Simulation summary

Formula, Symmetry, Method, Result
BaS₄Y₂, "Cmcm, no. 63", r2SCAN+rVV10, mean Bader basin volume (Ba) 25.7 Å³; mean Bader basin volume (Y) 14.5 Å³; mean Bader basin volume (S) 31.2 Å³
As₂BaFeO₈, "C2, no. 5", r2SCAN+U, mean Bader basin volume (Ba) 25.3 Å³; mean Bader basin volume (Fe) 8.2 Å³; mean Bader basin volume (As) 7.8 Å³; mean Bader basin volume (O) 15.0 Å³
Ga₆NbSc₅, "C2/m, no. 12", DFT-r2SCAN, mean Bader basin volume (Sc) 12.1 Å³; mean Bader basin volume (Nb) 18.7 Å³; mean Bader basin volume (Ga) 22.9 Å³
Si₂C₃H₆Cl₄, "P-1, no. 2", r2SCAN+rVV10, mean Bader basin volume (Si) 4.6 Å³; mean Bader basin volume (C) 13.3 Å³; mean Bader basin volume (H) 6.7 Å³; mean Bader basin volume (Cl) 33.6 Å³
SrMg9Pd2, I41/amd, DFT-r2SCAN, mean Bader basin volume (Sr) 23.2 Å³; mean Bader basin volume (Mg) 14.1 Å³; mean Bader basin volume (Pd) 58.9 Å³
LiClO4·H2O, C2/c, DFT-r2SCAN, mean Bader basin volume (Li) 3.2 Å³; mean Bader basin volume (H) 2.0 Å³; mean Bader basin volume (Cl) 5.2 Å³; mean Bader basin volume (O) 15.6 Å³
DyGeNi, "Pnma, no. 62", DFT-r2SCAN, mean Bader basin volume (Dy) 16.0 Å³; mean Bader basin volume (Ni) 16.0 Å³; mean Bader basin volume (Ge) 20.4 Å³
BaGa₂O₈Si₂, "P2₁/c, no. 14", DFT-r2SCAN, mean Bader basin volume (Ba) 25.5 Å³; mean Bader basin volume (Ga) 8.8 Å³; mean Bader basin volume (Si) 2.8 Å³; mean Bader basin volume (O) 17.6 Å³
As₃GeLa₂Ni₄, "P-4m2, no. 115", DFT-r2SCAN, mean Bader basin volume (La) 20.3 Å³; mean Bader basin volume (Ni) 13.4 Å³; mean Bader basin volume (Ge) 16.9 Å³; mean Bader basin volume (As) 19.5 Å³
BaFeKO₃, "Cmce, no. 64", r2SCAN+U, mean Bader basin volume (K) 20.4 Å³; mean Bader basin volume (Ba) 24.9 Å³; mean Bader basin volume (Fe) 9.7 Å³; mean Bader basin volume (O) 17.5 Å³
Mg3Au4Ge, R-3m, DFT-r2SCAN, mean Bader basin volume (Mg) 5.7 Å³; mean Bader basin volume (Au) 26.7 Å³; mean Bader basin volume (Ge) 17.4 Å³
C16H20O2P2, P21/c, r2SCAN+rVV10, mean Bader basin volume (C) 9.9 Å³; mean Bader basin volume (H) 6.7 Å³; mean Bader basin volume (P) 25.2 Å³; mean Bader basin volume (O) 13.5 Å³
AsCuTe, "Pnma, no. 62", DFT-r2SCAN, mean Bader basin volume (Cu) 16.4 Å³; mean Bader basin volume (As) 24.5 Å³; mean Bader basin volume (Te) 33.2 Å³
La₂N₂Pd, "I4/mmm, no. 139", DFT-r2SCAN, mean Bader basin volume (La) 19.6 Å³; mean Bader basin volume (Pd) 22.6 Å³; mean Bader basin volume (N) 13.9 Å³
GePd₂Sr₂, "C2/c, no. 15", DFT-r2SCAN, mean Bader basin volume (Sr) 19.8 Å³; mean Bader basin volume (Pd) 26.4 Å³; mean Bader basin volume (Ge) 26.6 Å³
AcPdScSe₃, "P2₁/m, no. 11", DFT-r2SCAN, mean Bader basin volume (Pd) 19.4 Å³; mean Bader basin volume (Sc) 10.9 Å³; mean Bader basin volume (Ac) 24.5 Å³; mean Bader basin volume (Se) 29.1 Å³
TlCdSnCl5, C2/c, r2SCAN+rVV10, mean Bader basin volume (Tl) 33.0 Å³; mean Bader basin volume (Cd) 20.2 Å³; mean Bader basin volume (Sn) 22.6 Å³; mean Bader basin volume (Cl) 33.8 Å³
Am₂LiO₃, "Immm, no. 71", DFT-r2SCAN, mean Bader basin volume (Li) 3.1 Å³; mean Bader basin volume (Am) 18.8 Å³; mean Bader basin volume (O) 13.2 Å³
σ-AlTa₂, "P4₂/mnm, no. 136", DFT-r2SCAN, mean Bader basin volume (Ta) 18.4 Å³; mean Bader basin volume (Al) 14.1 Å³
AgAuCu, "P2₁/m, no. 11", DFT-r2SCAN, mean Bader basin volume (Cu) 11.3 Å³; mean Bader basin volume (Ag) 16.2 Å³; mean Bader basin volume (Au) 19.0 Å³
Mn₃Sn₂, "Pnma, no. 62", DFT-r2SCAN, mean Bader basin volume (Mn) 14.0 Å³; mean Bader basin volume (Sn) 25.2 Å³
Br₂Cl₂Rb₂Sn, "I4/mmm, no. 139", r2SCAN+rVV10, mean Bader basin volume (Rb) 31.2 Å³; mean Bader basin volume (Sn) 20.7 Å³; mean Bader basin volume (Br) 48.6 Å³; mean Bader basin volume (Cl) 32.7 Å³
AgLuTe₂, "P-42₁m, no. 113", r2SCAN+rVV10, mean Bader basin volume (Ag) 22.4 Å³; mean Bader basin volume (Lu) 15.7 Å³; mean Bader basin volume (Te) 37.1 Å³
Mg₃Pd₂Y₃Zn, "P-62m, no. 189", DFT-r2SCAN, mean Bader basin volume (Y) 17.8 Å³; mean Bader basin volume (Mg) 8.8 Å³; mean Bader basin volume (Pd) 38.4 Å³; mean Bader basin volume (Zn) 40.7 Å³
Rb3Ce2ThS6, C2/m, r2SCAN+rVV10, mean Bader basin volume (Rb) 27.9 Å³; mean Bader basin volume (Ce) 21.5 Å³; mean Bader basin volume (Th) 21.7 Å³; mean Bader basin volume (S) 33.7 Å³
CsNp₂Se₆, "C2/m, no. 12", r2SCAN+rVV10, mean Bader basin volume (Cs) 39.3 Å³; mean Bader basin volume (Np) 20.2 Å³; mean Bader basin volume (Se) 32.0 Å³
Y2IrGe6, Cmce, DFT-r2SCAN, mean Bader basin volume (Y) 15.5 Å³; mean Bader basin volume (Ir) 23.0 Å³; mean Bader basin volume (Ge) 20.7 Å³
Cl₉LiRb₃Sc₂, "P-3m1, no. 164", r2SCAN+rVV10, mean Bader basin volume (Rb) 27.6 Å³; mean Bader basin volume (Li) 3.6 Å³; mean Bader basin volume (Sc) 10.4 Å³; mean Bader basin volume (Cl) 30.7 Å³
Ir₅NpP₂, "Immm, no. 71", DFT-r2SCAN, mean Bader basin volume (Np) 18.2 Å³; mean Bader basin volume (Ir) 16.5 Å³; mean Bader basin volume (P) 11.4 Å³
Ba3Ca2Ge2N6, C2/c, DFT-r2SCAN, mean Bader basin volume (Ba) 25.7 Å³; mean Bader basin volume (Ca) 13.8 Å³; mean Bader basin volume (Ge) 9.6 Å³; mean Bader basin volume (N) 18.7 Å³
Al₃Sc₂W, "P6₃/mmc, no. 194", DFT-r2SCAN, mean Bader basin volume (Sc) 12.1 Å³; mean Bader basin volume (W) 37.2 Å³; mean Bader basin volume (Al) 15.9 Å³
C₂NbTi₃, "R-3m, no. 166", DFT-r2SCAN, mean Bader basin volume (Ti) 11.9 Å³; mean Bader basin volume (Nb) 18.6 Å³; mean Bader basin volume (C) 13.1 Å³